Formula & System & Method & Remark & Result \\
\hline
decomposition of chemisorbed or physisorbed PF₂ to surface-bound PF and F on Al/Co-terminated CoAl(110) & - & harmonic transition-state theory on RPBE//rev-vdW-DF2 & - & log10(k1/s⁻¹), forward step, T = 200 °C 9.4; log10(k1/s⁻¹), forward step, T = 300 °C 9.9; log10(k1/s⁻¹), forward step, T = 400 °C 10.4; log10 kb (s⁻¹ per site, unit coverages) at 300 °C 10.6 \\
surface reaction cyclo[CCCH₂CH₂CCCHCH](a) → CCH₂CH₂CCCHCHC(a) on the Ru(0001) facet & - & harmonic transition-state theory on RPBE//rev-vdW-DF2 & - & log10(k1/s⁻¹), forward step, T = 200 °C 7.6; log10(k1/s⁻¹), forward step, T = 300 °C 8.6; log10(k1/s⁻¹), forward step, T = 400 °C 9.2; log10(k_−1/s⁻¹), reverse step, T = 300 °C 0.5 \\
reaction Rh(acac)(CO)2* → Rh(CH3C(O)CHC(CH2)O)(CO)2* + H* on Rh(111) & acac: acetylacetonate & harmonic transition-state theory on rev-vdW-DF2 & this method missed its lab check on barriers & log10(k1/s⁻¹), forward step, T = 200 °C 10.5; log10(k1/s⁻¹), forward step, T = 300 °C 10.9; log10(k1/s⁻¹), forward step, T = 400 °C 11.2; log10 kb (s⁻¹ per site, unit coverages) at 300 °C 6.5; log₁₀ of the surface reaction probability per collision from the gas phase at 300 °C 0.0 \\
decomposition of chemisorbed or physisorbed CH₃CHNCH₃ to surface-bound CH₃CNCH₃ and H on Ni/Si-terminated NiSi(111) & - & harmonic transition-state theory on RPBE//rev-vdW-DF2 & - & log10(k1/s⁻¹), forward step, T = 200 °C 8.7; log10(k1/s⁻¹), forward step, T = 300 °C 9.6; log10(k1/s⁻¹), forward step, T = 400 °C 10.2; log10 kb (s⁻¹ per site, unit coverages) at 300 °C 5.8; log₁₀ of the surface reaction probability per collision from the gas phase at 300 °C -0.5 \\
the reaction Me-amd* → CH3NC(CH2)NCH3* + H* on Si-terminated MnP-type RhSi(011) (axes b < a < c) & Me-amd: N,N'-dimethylacetamidinate & harmonic transition-state theory on rev-vdW-DF2 & this method missed its lab check on barriers & log10(k1/s⁻¹), forward step, T = 200 °C 1.9; log10(k1/s⁻¹), forward step, T = 300 °C 3.8; log10(k1/s⁻¹), forward step, T = 400 °C 5.1; log10 kb (s⁻¹ per site, unit coverages) at 300 °C 8.6 \\
*SiH₂Cl₂ → *SiH₂Cl + *Cl on t-WSi₂(112) (tetragonal phase, Si-terminated) & - & harmonic transition-state theory on r2SCAN+rVV10//rev-vdW-DF2 & the same calculation in rev-vdW-DF2 missed its lab check on barriers & log10(k1/s⁻¹), forward step, T = 200 °C 6.0; log10(k1/s⁻¹), forward step, T = 300 °C 7.0; log10(k1/s⁻¹), forward step, T = 400 °C 7.8; log10 kb (s⁻¹ per site, unit coverages) at 300 °C -5.2; log₁₀ of the surface reaction probability per collision from the gas phase at 300 °C -5.6 \\
reaction B2* → 2 B* on Si-terminated C54-TiSi2(111) & - & harmonic transition-state theory on r2SCAN+rVV10//rev-vdW-DF2 & the same calculation in rev-vdW-DF2 missed its lab check on barriers; the saddle has no imaginary mode on a rigid slab; the surface itself rearranges; the barrier may be too low, as DFT didn't follow the whole path & log10(k1/s⁻¹), forward step, T = 200 °C -4.5; log10(k1/s⁻¹), forward step, T = 300 °C -1.5; log10(k1/s⁻¹), forward step, T = 400 °C 0.7 \\
reaction Al(CH3)2(Cp)* → Al(CH3)2* + (Cp)* on Al/Rh-terminated RhAl(110) & - & harmonic transition-state theory on optB88-vdW//rev-vdW-DF2 & the same calculation in rev-vdW-DF2 missed its lab check on barriers; only an estimate, as no saddle converged & log10(k1/s⁻¹), forward step, T = 200 °C 12.1; log10(k1/s⁻¹), forward step, T = 300 °C 12.4; log10(k1/s⁻¹), forward step, T = 400 °C 12.6; log10 kb (s⁻¹ per site, unit coverages) at 300 °C 10.9; log₁₀ of the surface reaction probability per collision from the gas phase at 300 °C 0.0 \\
CH₃CHCH₂(a) → CH₃CHCH(a) + H(a) on the Ni(111) facet & - & harmonic transition-state theory on r2SCAN+rVV10//rev-vdW-DF2 & the same calculation in rev-vdW-DF2 missed its lab check on barriers & log10(k1/s⁻¹), forward step, T = 200 °C 8.2; log10(k1/s⁻¹), forward step, T = 300 °C 9.1; log10(k1/s⁻¹), forward step, T = 400 °C 9.7; log10 kb (s⁻¹ per site, unit coverages) at 300 °C 8.1; log₁₀ of the surface reaction probability per collision from the gas phase at 300 °C 0.0 \\
the reaction Ta(NH3)F3* → Ta(NH2)(HF)F2* on N-terminated ε-TaN(10-11) & - & harmonic transition-state theory on r2SCAN+rVV10//rev-vdW-DF2 & the same calculation in rev-vdW-DF2 missed its lab check on barriers; the saddle has no imaginary mode on a rigid slab; a lower path, on which other bonds change too, may exist & log10(k1/s⁻¹), forward step, T = 200 °C -8.9; log10(k1/s⁻¹), forward step, T = 300 °C -5.0; log10(k1/s⁻¹), forward step, T = 400 °C -2.3; log10(k_−1/s⁻¹), reverse step, T = 300 °C 5.0 \\
reaction Ir(C2H4)2(acac)* + O* → Ir(C2H4)2* + CH3C(O)2CHC(CH3)O* on Ir(211) & acac: acetylacetonate & harmonic transition-state theory on optB88-vdW//rev-vdW-DF2 & the same calculation in rev-vdW-DF2 missed its lab check on barriers; only an estimate, as no saddle converged & log10 of the forward reaction rate per site in s⁻¹ at unit coverages and 200 °C -9.5; log10 of the forward reaction rate per site in s⁻¹ at unit coverages and 300 °C -5.5; log10 of the forward reaction rate per site in s⁻¹ at unit coverages and 400 °C -2.6; log10 kb (s⁻¹ per site, unit coverages) at 300 °C -13.8 \\
dissociation of adsorbed CH₃CCH₂ into CH₂CCH₂* and H* on Al-terminated RuAl(100) & - & harmonic transition-state theory on rev-vdW-DF2 & this method missed its lab check on barriers & log10(k1/s⁻¹), forward step, T = 200 °C 0.4; log10(k1/s⁻¹), forward step, T = 300 °C 2.4; log10(k1/s⁻¹), forward step, T = 400 °C 3.8; log10 kb (s⁻¹ per site, unit coverages) at 300 °C 3.4 \\
reaction chain-C6* → CCCC* + C2* on Al-terminated θ-CuAl2(001) & chain-C6: a chain of bare carbon atoms & harmonic transition-state theory on RPBE//rev-vdW-DF2 & the surface itself rearranges & log10(k1/s⁻¹), forward step, T = 200 °C -5.0; log10(k1/s⁻¹), forward step, T = 300 °C -1.9; log10(k1/s⁻¹), forward step, T = 400 °C 0.3; log10 kb (s⁻¹ per site, unit coverages) at 300 °C 2.4 \\
Al(iPr-amd)(C₂H₅)* → Al(C₂H₅)* + iPr-amd* on Al/Ni-terminated NiAl(110) & iPr-amd: N,N'-diisopropylacetamidinate & harmonic transition-state theory on optB88-vdW//rev-vdW-DF2 & the same calculation in rev-vdW-DF2 missed its lab check on barriers & log10(k1/s⁻¹), forward step, T = 200 °C 0.8; log10(k1/s⁻¹), forward step, T = 300 °C 2.9; log10(k1/s⁻¹), forward step, T = 400 °C 4.4; log10 kb (s⁻¹ per site, unit coverages) at 300 °C 6.0 \\
the reaction CH3CHCH2* → CH3CHCH* + H* on Si-terminated TaSi2(10-12) & - & harmonic transition-state theory on RPBE//rev-vdW-DF2 & - & log10(k1/s⁻¹), forward step, T = 200 °C 6.4; log10(k1/s⁻¹), forward step, T = 300 °C 7.6; log10(k1/s⁻¹), forward step, T = 400 °C 8.5; log10 kb (s⁻¹ per site, unit coverages) at 300 °C 5.3; log₁₀ of the surface reaction probability per collision from the gas phase at 300 °C -9.4 \\
CFO(a) → CO(a) + F(a) on the W(110) facet & - & harmonic transition-state theory on rev-vdW-DF2 & this method missed its lab check on barriers & log10(k1/s⁻¹), forward step, T = 200 °C 10.1; log10(k1/s⁻¹), forward step, T = 300 °C 10.6; log10(k1/s⁻¹), forward step, T = 400 °C 11.0; log10 kb (s⁻¹ per site, unit coverages) at 300 °C -0.8 \\
surface step MoO(OH)Br₂* + H* ⟶ MoOBr₂* + H₂O* on Mo₃Si(110) terminated by Si & - & harmonic transition-state theory on r2SCAN+rVV10//rev-vdW-DF2 & the same calculation in rev-vdW-DF2 missed its lab check on barriers & log10 of the forward reaction rate per site in s⁻¹ at unit coverages and 200 °C -3.2; log10 of the forward reaction rate per site in s⁻¹ at unit coverages and 300 °C -0.2; log10 of the forward reaction rate per site in s⁻¹ at unit coverages and 400 °C 1.9; log10 kb (s⁻¹ per site, unit coverages) at 300 °C 1.9 \\
the reaction NH* + O* → OH* + N* on Si-terminated Mo5Si3(110) & - & harmonic transition-state theory on rev-vdW-DF2 & this method missed its lab check on barriers & log10 of the forward reaction rate per site in s⁻¹ at unit coverages and 200 °C -6.1; log10 of the forward reaction rate per site in s⁻¹ at unit coverages and 300 °C -2.7; log10 of the forward reaction rate per site in s⁻¹ at unit coverages and 400 °C -0.3; log10 kb (s⁻¹ per site, unit coverages) at 300 °C 5.3 \\
CH₃CHCH₂* → CH₃CHCH* + H* on the Mo/Si-terminated (110) surface of tetragonal MoSi₂ & - & harmonic transition-state theory on optB88-vdW//rev-vdW-DF2 & the same calculation in rev-vdW-DF2 missed its lab check on barriers & log10(k1/s⁻¹), forward step, T = 200 °C 8.0; log10(k1/s⁻¹), forward step, T = 300 °C 8.9; log10(k1/s⁻¹), forward step, T = 400 °C 9.6; log10 kb (s⁻¹ per site, unit coverages) at 300 °C 8.4; log₁₀ of the surface reaction probability per collision from the gas phase at 300 °C -0.1 \\
the reaction cyclo[CH2CH2CH2CHCHCH]* → chd* + H* on Mo(111) & chd: 1,3-cyclohexadiene & harmonic transition-state theory on RPBE//rev-vdW-DF2 & - & log10(k1/s⁻¹), forward step, T = 200 °C 10.6; log10(k1/s⁻¹), forward step, T = 300 °C 11.1; log10(k1/s⁻¹), forward step, T = 400 °C 11.4; log10 kb (s⁻¹ per site, unit coverages) at 300 °C 7.9 \\
HCN* ⟶ CH* + N* at the Si-terminated (011) facet of PtSi (lattice constants b < a < c) & - & harmonic transition-state theory on r2SCAN+rVV10//rev-vdW-DF2 & the same calculation in rev-vdW-DF2 missed its lab check on barriers; the surface itself rearranges; a much lower path may exist & log10(k1/s⁻¹), forward step, T = 200 °C -9.4; log10(k1/s⁻¹), forward step, T = 300 °C -5.6; log10(k1/s⁻¹), forward step, T = 400 °C -2.8; log₁₀ of the surface reaction probability per collision from the gas phase at 300 °C -10.6 \\
the reaction CH2* + O* → CH* + OH* on Cu(111) & - & harmonic transition-state theory on optB88-vdW//rev-vdW-DF2 & the same calculation in rev-vdW-DF2 missed its lab check on barriers & log10 of the forward reaction rate per site in s⁻¹ at unit coverages and 200 °C 2.8; log10 of the forward reaction rate per site in s⁻¹ at unit coverages and 300 °C 4.5; log10 of the forward reaction rate per site in s⁻¹ at unit coverages and 400 °C 5.8; log10 kb (s⁻¹ per site, unit coverages) at 300 °C 3.7 \\
decomposition of chemisorbed or physisorbed SiHF₃ to surface-bound SiF₃ and H on Co/Si-terminated CoSi(100) & - & harmonic transition-state theory on RPBE//rev-vdW-DF2 & - & log10(k1/s⁻¹), forward step, T = 200 °C 11.7; log10(k1/s⁻¹), forward step, T = 300 °C 12.0; log10(k1/s⁻¹), forward step, T = 400 °C 12.2; log10 kb (s⁻¹ per site, unit coverages) at 300 °C 11.3; log₁₀ of the surface reaction probability per collision from the gas phase at 300 °C -0.1 \\
HCOOH(a) → COOH(a) + H(a) on the Co(0001) facet & - & harmonic transition-state theory on optB88-vdW//rev-vdW-DF2 & the same calculation in rev-vdW-DF2 missed its lab check on barriers; the barrier may be far too high, as the path may not begin at the reactant's lowest pose & log10(k1/s⁻¹), forward step, T = 200 °C 7.8; log10(k1/s⁻¹), forward step, T = 300 °C 8.5; log10(k1/s⁻¹), forward step, T = 400 °C 9.1; log10 kb (s⁻¹ per site, unit coverages) at 300 °C 5.2; log₁₀ of the surface reaction probability per collision from the gas phase at 300 °C -2.1 \\
the reaction Mo(HI)NI2* → MoNI2* + HI* on Mo/N-terminated β-Mo2N(001) & - & harmonic transition-state theory on rev-vdW-DF2 & this method missed its lab check on barriers; a lower path, on which other bonds change too, may exist; only an estimate, as no saddle converged & log10(k1/s⁻¹), forward step, T = 200 °C 4.9; log10(k1/s⁻¹), forward step, T = 300 °C 6.3; log10(k1/s⁻¹), forward step, T = 400 °C 7.2; log10 kb (s⁻¹ per site, unit coverages) at 300 °C 3.3 \\
decomposition of chemisorbed or physisorbed Al(CH₃)Cl to surface-bound Al(CH₃) and Cl on Al/Sc-terminated Al₃Sc(111) & - & harmonic transition-state theory on rev-vdW-DF2 & this method missed its lab check on barriers & log10(k1/s⁻¹), forward step, T = 200 °C 10.8; log10(k1/s⁻¹), forward step, T = 300 °C 11.2; log10(k1/s⁻¹), forward step, T = 400 °C 11.4; log10 kb (s⁻¹ per site, unit coverages) at 300 °C 11.2 \\
formation of cyclo[C(CH₂CH₃)(SiI₂)CHCHCHCH]* and I* from cyclo[C(CH₂CH₃)(SiI₃)CHCHCHCH]* on the Si termination of IrSi(011) (lattice constants b < a < c) & - & harmonic transition-state theory on rev-vdW-DF2 & this method missed its lab check on barriers & log10(k1/s⁻¹), forward step, T = 200 °C 2.6; log10(k1/s⁻¹), forward step, T = 300 °C 4.6; log10(k1/s⁻¹), forward step, T = 400 °C 6.0; log10 kb (s⁻¹ per site, unit coverages) at 300 °C -15.7; log₁₀ of the surface reaction probability per collision from the gas phase at 300 °C -0.1 \\